First-principles data

Task: estimate the rev-vdW-DF2 result for a sheet of Sb4Se3Te3 (C2/m) (2 layers).
Answer: electron affinity χ 4.85 eV

Task: estimate the LDA result for YSc2InN4 (I-4m2).
Answer: directional harmonic mean hole mass ⟨1/mh*⟩⁻¹ 0.320 m0